First-principles data

Within rev-vdW-DF2, CH2C(O)CCHCHC* on Rh(211) is found to have a q_ads (Bader) of -0.88 e, a ΔΦ (after minus before adsorption) at one adsorbate per 1.07 nm² of -0.43 eV and a highest harmonic vibrational frequency of the adsorbate of 3058 cm-1.
Within HSE06 on r2SCAN geometries, a Ga atom (bonded to 5 O; 2.37 Å from the defect) at interstitial H (charge +1; as a hydroxyl; nearest metals Ga at 2.4 Å, Zn at 2.4 Å, Ga at 2.6 Å, Ga at 3.1 Å and Ga at 3.2 Å) in amorphous oxide of Ga and Zn in the atomic ratio 5:1 (remark: such values missed their lab check; a learned potential made the glass) is found to have a C_Q(⁷¹Ga) of -10.7 MHz.
An H atom (neighbours Zn at 1.66 Å (which has 3 O), Zn at 1.68 Å (3 O); nearest O at 2.67 and 2.83 Å) at an O vacancy holding one H (charge +1; as H on metal; the missing O was bonded to 1 In and 2 Zn; nearest metals Zn at 1.5 Å, Zn at 1.6 Å, In at 2.5 Å, Ga at 2.9 Å and Zn at 3.4 Å) in amorphous InGaZnO4 of low density (5.53 g/cm³) was studied in LAK on r2SCAN geometries (remark: such values missed their lab check, which had only other elements; a learned potential made the glass), where its electric quadrupole coupling constant C_Q of the ²H nucleus equals 0.060 MHz and its asymmetry parameter η of the electric field gradient tensor equals 0.57.
SrTiO3 (perovskite, 4 f.u. cell, 1 Ba in place of Sr) ((001) film clamped to the lattice of SrMoO3, space group Pmm2, pseudocubic axes a ≤ b, single domain at 0 K and fixed strain) was studied in DFT (PBEsol) (remark: the same calculation in r2SCAN+rVV10 missed its lab check; for one orientation of the dopants; the cell is polar, so this may be a frozen ferroelectric's response; its symmetry isn't settled; omits the quantum motion that keeps real SrTiO3 non-polar), where its minimum principal static relative permittivity equals 55.8, its intermediate principal static relative permittivity equals 111 and its maximum principal static relative permittivity equals 291.
Within DFT (PBEsol), ZB AlN containing 25% ytterbium (cation basis) (stress-free, one quasi-random Al36Yb12N48 cell) (remark: not checked against measurements) is found to have an a-axis length of 4.562 Å.
An O atom (in C6H19BHfN3O2; bonded to B and Hf; accepting an H bond from O) of the adsorbed product of the step B-O-H* + Hf(NMe2)4 → B-O-Hf(NMe2)3* + HNMe2 (earlier: BCl3 binds at O-H and loses Cl as HCl, then H2O replaces the grafted group's Cl with OH, releasing HCl (twice)) on α-cristobalite SiO2(101) with 4.9 single silanols per nm² (coverage 0.61 per nm²) was studied in r2SCAN ΔSCF on r2SCAN+rVV10 geometries (remark: its lab check passed, but had no case like this; the product may have lower forms), where its O 1s BE (vs. E_vac of the adsorbate-free surface, one-point calibration to experiment) equals 536.83 eV, its O 1s CLS relative to the substrate component equals -1.15 eV, its initial-state O 1s chemical shift referenced to the substrate signal equals -0.65 eV and its final-state (screening) contribution to the O 1s binding energy shift from the substrate line equals -0.50 eV.
Al on La's site next to F on O's site in hexagonal La2O3 [P-3m1] (in its lowest form at each charge) was studied in DD-r2SCAN (remark: not checked against measurements), where its V_rel (q = 0) equals -2.7 Å3.
Within HSE06 on r2SCAN geometries, the Shockley partial of 30° character in CdTe [F-43m] (Burgers vector 1/6⟨112⟩, line along ⟨110⟩, glide plane (111), lowest core structure found, dipole array with cores 22 Å apart) (remark: not checked against measurements) is found to have an average line energy of the Cd- and Te-terminated dislocation cores, sum of core, elastic strain and fault terms of 0.206 eV/Å.
The Sb_Al defect in alpha-Al2O3 [R-3c] (net spin 1 μB at charge +1 and 0 μB at charge 0) was studied in HISS (remark: one charge is never the lowest (negative U); such values missed their lab check), where its energy released on relaxing charge state +1 from the equilibrium geometry of charge state 0 to its own equals 1.57 eV, its Huang–Rhys S of the final charge state +1 after a vertical transition at the geometry of charge state 0 equals 26, its ħω_eff, charge state q = +1, along the +1/0 configuration coordinate equals 51 meV, its energy released on relaxing charge state 0 from the equilibrium geometry of charge state +1 to its own equals 1.71 eV, its Huang–Rhys S of the final charge state 0 after a vertical transition at the geometry of charge state +1 equals 30 and its ħω_eff, charge state q = 0, along the +1/0 configuration coordinate equals 51 meV.
Within ωB97M-V/SMD//B3LYP-D4 with no outer waters and a literature proton hydration energy, C6H5NO2(aq) ⇌ H⁺(aq) + C6H4NO2⁻(aq) (ligand, in any protonation state: picolinate) (remark: this method missed its lab check; the method's mean absolute error on like measurements is 3.0 log units) is found to have a pKa (25 °C) of 5.9 and a ΔG° of reaction at 25 °C of 33.4 kJ/mol.
P on O's site in beta-Ga2O3 [C2/m] (in its lowest form at each charge) was studied in hybrid DFT (HSE06) (remark: not checked against measurements), where its change in defect formation energy at -1.5% volumetric strain under hydrostatic deformation, charge state -1, Fermi level at the VBM equals 258 meV, its change in defect formation energy at +1.5% volumetric strain under hydrostatic deformation, charge state -1, Fermi level at the VBM equals -252 meV, its strain-induced shift in formation energy under -2% in-plane biaxial strain on (001), q = -1, EF = E_VBM equals 236 meV, its strain-induced shift in formation energy under +2% in-plane biaxial strain on (001), q = -1, EF = E_VBM equals -359 meV, its formation energy change ΔE_form at the VBM for defect charge -1 (uniaxial stress ∥ [100], -1% strain) equals -3 meV and its formation energy change ΔE_form at the VBM for defect charge -1 (uniaxial stress ∥ [100], +1% strain) equals 2 meV.
O_N-Li_Ga in wurtzite GaN (in its lowest form at each charge) was studied in DFT (r2SCAN) (remark: not checked against measurements), where its (0/−) charge transition level above the VBM equals 0.30 eV, its pressure coefficient of ε(0/-1) − EV equals -4 meV/GPa and its rate of change with pressure of EC − ET for the (0/-1) level equals 40 meV/GPa.
Within rev-vdW-DF2, an OH overlayer on the Si-terminated (011) face of IrSi (b < a < c axis setting) (1.57 nm² cell) (remark: the surface itself rearranges; lies above a mixture of thinner and denser layers in rev-vdW-DF2; the thin slab's top layer has slid) is found to have a WF at 15.3 per nm² of 4.84 eV and a mean net charge per adsorbate from Bader analysis, coverage 15.3 per nm² of -0.74 e.
Within DFT (r2SCAN), an Mo atom inserted into amorphous Nb2O5 (charge +6, Fermi level at mid-gap, mean over cells' lowest sites) (remark: not checked against measurements; a learned potential made the glass) is found to have an insertion energy relative to bulk Mo of -5.14 eV and a solution energy relative to a free Mo atom of -10.76 eV.
Within PBE0-D3(BJ), the gas-phase reaction ZnH2 + NH3 → ZnH(NH2) + H2 (remark: not checked against measurements; the barrier from the reactants' complex may be much higher) is found to have a HTS − ΣH(separated reactants) at 298 K, one step of 89.0 kJ/mol and a ΔS_act at 298 K, 1 bar (one step, reactants at infinite separation) of -113 J/(mol K).
Within ωB97M-V//r2SCAN+rVV10, the ligand transfer F* + Si(CH3)4 → CH3* + SiF(CH3)3, which hands CH3 to the added Hf atom (originally bonded to 6 F) on HfF4(100) + 1 HfF4 unit (1.52 nm² cell) (remark: r2SCAN+rVV10 missed its lab check on barriers) is found to have an energy barrier from the adsorbed state of 1.43 eV, an ETS relative to the separated reactants of 1.00 eV, an activation energy of the reverse reaction, measured from the adsorbed products of 1.32 eV and a maximum energy climb along the path through desorption, from any state to a later one of 1.43 eV.